First-principles data

PBEsol predicts that NaCaLaH6 [P3, #143] has a ΔHf of -0.52 eV/atom.
MEAM (force field) predicts that PdCo8 [I4/mmm, #139] ((001) biaxial strain, ε = +3%) (remark: without LO-TO splitting) has a highest Γ-point phonon frequency of 296 cm^-1.
PBEsol gives NbRuMo2 [F-43m] a theoretical bandgap of 0.00 eV.
PBEsol predicts that ZrWC [P-62m] has a single-crystal elastic constant C33 of 463.2 GPa, a single-crystal elastic constant C44 of 170.6 GPa, a ν (Hill average) of 0.302, a polycrystalline longitudinal elastic wave velocity vl of 5.814 km/s, a speed of sound (shear waves, polycrystal) of 3.094 km/s and a θD from the mean sound velocity of 435.9 K.
LDA predicts that SrClI [C2/m] has a theoretical bandgap of 4.28 eV.
vdW-DF2 predicts that magnesium germanium nitride [R-3m, #166] has a lowest ω_opt(Γ) (< 0 if imaginary) of 122.6 cm^-1.
PBEsol gives Ag4CuAu3As4 [I-42m, #121] an electronic DOS in a window of about ±0.4 eV centered on the Fermi energy of 0.361 states/eV per atom, a single-crystal elastic constant C11 of 115.9 GPa, a single-crystal elastic constant C12 of 89.79 GPa, a single-crystal elastic constant C13 of 99.42 GPa, a single-crystal elastic constant C33 of 176.7 GPa and a single-crystal elastic constant C44 of -14.86 GPa.
LDA gives Cs2InGaSe4 [C2, #5] an electron effective mass of 0.24 mₑ.
LAK gives wurtzite gallium(III) nitride [P63mc, #186] (+6.75% shear deformation between [1-100] and [11-20]) a ΔE vs. the undeformed cell of 20.79 meV/atom and a shear stress τ of 7.875 GPa.
r2SCAN50 predicts that PbGe8Si3 [P3m1, #156] (external pressure of 2 GPa) has a theoretical min. direct gap of 1.717 eV.
r²SCAN predicts that Sn2Bi2TeS4 [Cm, #8] has a volume of 29.4 A^3/atom.
r²SCAN gives Sc2Ag3 [I4/mmm] (at 2.5 GPa) an electronic DOS in a window of about ±0.2 eV centered on the Fermi energy of 0.607 states/eV per atom.
PBEsol predicts that ScZr2Al [I4/mmm] has a ΔHf of -0.28 eV/atom.
HSE06 gives Ti6Al2C [P-62m, #189] (remark: without LO-TO splitting) a highest Γ-point phonon frequency of 591 cm^-1.
PBEsol predicts that Mg4MnSe2Te3 [Imm2, #44] (remark: not the ground state) has a volume of 29.7 A^3/atom.
PBEsol predicts that InAl2B2As5 [R3m, #160] has a volume of 20.0 A^3/atom.